DFT results

Q: What does HSE06 on r²SCAN+rVV10 geometries give for Mg-doped polar orthorhombic HfO2 (Pca2₁) with Mg on 3.12% of cation sites and charge-compensating vacancies on 1.56% of O sites (Hf31MgO63 SQS supercell, one configuration, matched to the polar phase's (001) plane at +1% biaxial strain, own lowest-energy orientation) (remark: not checked against measurements)?
A: The ΔE_HOMO relative to the polar Pca2_1 film, aligned at the anions is -0.01 eV and the conduction band edge relative to that of the polar Pca21 film, with levels aligned at the anions is 0.03 eV.

Q: What does HSE06 on r²SCAN geometries give for a Zn atom (bonded to 4 O; 3.39 Å from the defect) at interstitial H (charge -1; as H on metal; nearest metals Zn at 1.7 Å, In at 2.1 Å, Zn at 2.3 Å, Ga at 2.6 Å and In at 3.2 Å) in amorphous mixed oxide of indium, gallium and zinc in the atomic proportions 1:1:2 (remark: such values missed their lab check; a learned potential made the glass; usually not the lowest form at this charge)?
A: The ⁶⁷Zn quadrupolar coupling constant C_Q is -8.1 MHz.

Q: What does ωB97M-V/SMD//B3LYP-D4 give for the second transition state for cleavage of the Ge–Si bond in the SiGe cluster model GeH2(OH)-SiH3 by OH⁻ in water (3 further explicit waters, etchant at 1 mol/L, associative path; at this point: Ge-Si breaks)?
A: The Ge-Si Wiberg bond order (bond to the leaving group) is 0.29, the q_IAO(central Ge) is 1.06 e and the IAO-derived partial atomic charge on the Si being displaced is -0.23 e.

Task: estimate the PBEsol ΔSCF on r²SCAN geometries result for a complex of substitutional C and substitutional Al in elemental silicon (charge -1, atom: Al with 1 C at 2.09 Å and 3 Si at 2.47 Å, part of the defect) (remark: such values missed their lab check, which had only other elements; one k-point can split like atoms by about 0.3 eV).
Answer: Al 2p BE shift referenced to the aluminum-on-silicon defect with charge -1 0.66 eV

Q: What does RPBE//r²SCAN+rVV10 give for the removal of one surface atom as Ni(g) on initially clean NiSi(010) (Pnma setting, b the shortest axis) after adsorption of 10.6 Br/nm² (surface area of 1.13 nm² per cell) (remark: not checked against measurements; a rebuilt layer, which a real surface needn't reach; an upper bound; the starting surface has a lower form)?
A: The removal energy of the most easily removed site found, with surface species providing any ligands is 4.72 eV.

Q: What does PBE0-D3(BJ)//ωB97X-D3(BJ) give for the gas-phase dissociative ionization e⁻ + ZnEt(tBu) → ZnEt⁺ + tBu + 2 e⁻ (remark: not checked against measurements)?
A: The thermodynamic threshold energy at 0 K is 9.28 eV.

Q: What does PBE0-D3(BJ)//ωB97X-D3(BJ) give for the pre-reaction complex of the gas-phase silylation GaF3 + SiH2Cl2 → Ga(SiHCl2)F2 + HF (spin singlet) (remark: not checked against measurements)?
A: The relative enthalpy ΔH at 298 K (isolated reactants taken as zero) is -54.2 kJ/mol.

Task: estimate the r²SCAN+rVV10 result for tetragonal (P42/nmc) HfO2 with Gd on 6.25% of the cation sites and compensating vacancies on 1.56% of the O sites (clamped to the polar phase's (111) plane at -1% biaxial strain, in its own lowest orientation, one quasi-random Hf30Gd2O63 cell) (remark: not checked against measurements; the tetragonal cell is distorted, and is tetragonal only on average).
Answer: tr(ε_∞)/3 4.69

Task: estimate the PBEsol ΔSCF on r²SCAN geometries result for Pd on Sn's site in rutile SnO2 in P42/mnm (charge 0, atom: O with 1 Pd at 2.02 Å and 2 Sn at 2.07 Å, 2.0 Å from the defect) (remark: such values missed their lab check).
Answer: O 1s core-electron binding energy shift (ΔCEBE) relative to the pristine lattice -0.07 eV

Q: What does HSE06 give for S on O's site in Dy2O3 in Ia-3 (remark: a further charge may be stable)?
A: The upper limit of the stable charge-state range is 6 e and the minimum stable charge q_min is -1 e.

Q: What does B2GP-PLYP-D3(BJ)//ωB97X-D3(BJ) give for the gas-phase dissociative electron attachment e⁻ + ZnMe(OtBu) → ZnMe + OtBu⁻ (remark: not checked against measurements)?
A: The thermodynamic threshold energy at 0 K is 2.08 eV.

Q: What does CCSD(T)//ωB97X-D3(BJ) give for dissociative electron capture by gaseous C3H6 to form the C2H3⁻ anion and neutral CH3 (parent molecule: propene) (remark: not checked against measurements)?
A: The thermodynamic threshold energy at 0 K is 3.60 eV.

Q: What does ωB97X-D3(BJ) give for gaseous Pt(PMe3) (name: (trimethylphosphine)platinum)?
A: The stockholder (Hirshfeld) charge on Pt is -0.21 e and the Hirshfeld charge on the trimethylphosphine ligand is 0.22 e.

Q: What does ωB97M-V/SMD//B3LYP-D4 give for HO2⁻-mediated Ge–Ge bond oxidation of the Ge model cluster GeHF2–GeH3 in water (explicit solvation by 3 extra waters, 1 molar etchant, oxidation in more than one elementary step) (remark: this method missed its lab check)?
A: The relative Gibbs energy of the pre-reactive complex (25 °C, separated reactants as zero) is 20.5 kJ/mol, the ΔG_IM relative to the sum of the isolated reactants (adduct intermediate, T = 25 °C) is -29.6 kJ/mol and the ΔG of the product complex vs. separated reactants (25 °C) is -426.0 kJ/mol.

Task: estimate the PBEsol result for Ir self-diffusion along the coherent interface of Ir(111) with Ru(0001) (1:1 coincidence cell, rotation angle 0°, Ru strained by 0.5% and 0.5%) (remark: the same calculation in r2SCAN missed its lab check; an idealized interface; metastable, as the host can rebuild around the defect).
Answer: minimum activation energy over directions, referenced to bulk diffusion -0.04 eV

Q: What does ωB97X-D3(BJ) give for gaseous MoO2Cl(NH2) (name: amidochlorodioxomolybdenum)?
A: The Mo(center)–O(ligand) distance is 1.668 Å, the Mo–Cl interatomic distance is 2.268 Å, the Mo–N interatomic distance is 1.913 Å, the Cl-Mo-N bond angle is 110 deg, the Cl-Mo-O bond angle is 110 deg and the smallest N–Mo–O bond angle is 108 deg.